| Formula | Symmetry | Functional | Result |
|---|---|---|---|
| NaMg2NpO6 | R3 | r2SCAN | effective mass of holes in the a–b plane 3.7 mₑ; hole effective mass along the c axis 3.9 mₑ |
| trigonal GdAg2FeO4 | P-3m1 | r2SCAN+U | effective mass of holes in the a–b plane 2.0 mₑ; hole effective mass along the c axis 4.5 mₑ |
| monoclinic Na2ZnO2 | P2_1/c | r2SCAN | valence-band hole effective mass at an angle of 23° to the reciprocal axis c* 1.9 mₑ; hole effective mass along b 3.2 mₑ; hole effective mass at 11° from [10−1] 5.0 mₑ |
| hexagonal KAl3Ge2O9 | P6_3/mmc | r2SCAN | effective mass of holes in the a–b plane 4.5 mₑ; hole effective mass along the c axis 10 mₑ |
| orthorhombic Ca2MnO3 | Immm | r2SCAN+U | hole effective mass along a 2.4 mₑ; hole effective mass along the c axis 13 mₑ |
| monoclinic Li3UTe4 | P2/c | r2SCAN+rVV10 | effective hole mass mh parallel to [101] 0.53 mₑ; hole effective mass along b 0.59 mₑ; effective hole mass mh parallel to [10−1] 16 mₑ |
| orthorhombic LaInS3 | Pnma | r2SCAN | hole effective mass along b 0.74 mₑ; hole effective mass along a 1.0 mₑ; hole effective mass along the c axis 18 mₑ |
| monoclinic Cs2YScTe4 | P2/m | r2SCAN+rVV10 | hole effective mass along a 0.35 mₑ; hole effective mass along b 0.36 mₑ; hole effective mass mh* normal to the (001) plane 2.9 mₑ |
| rhombohedral RbBiS2 | R3m | r2SCAN+rVV10 | effective mass of holes in the a–b plane 1.3 mₑ; hole effective mass along the c axis 6.7 mₑ |
| triclinic FeZrF6 | P-1 | r2SCAN+U | valence-band hole effective mass at an angle of 34° to the reciprocal axis c* 11 mₑ |
| triclinic C10H8F3NO | P-1 | r2SCAN+rVV10 | hole effective mass at 10° from the b axis 6.3 mₑ; hole effective mass at 15 degrees from the direction perpendicular to the bc plane 9.7 mₑ |
| orthorhombic SrAu2SnSe4 | I222 | r2SCAN+rVV10 | hole effective mass along the c axis 0.34 mₑ; hole effective mass along b 0.57 mₑ; hole effective mass along a 2.1 mₑ |
| triclinic C20H14Co | P-1 | r2SCAN+rVV10 | hole effective mass at 5 degrees from the crystallographic a direction 34 mₑ |
| PbBiO2Br | Cmcm | r2SCAN | hole effective mass along the c axis 0.91 mₑ; hole effective mass along a 1.4 mₑ; hole effective mass along b 3.4 mₑ |
| monoclinic TlPuVO6 | C2 | r2SCAN | hole effective mass along b 6.3 mₑ; hole effective mass at 4° from [10−1] 11 mₑ; hole effective mass at 5° from [101] 26 mₑ |
| PbCuScSe2S | Cmcm | r2SCAN | hole effective mass along a 0.49 mₑ; hole effective mass along the c axis 1.6 mₑ; hole effective mass along b 2.5 mₑ |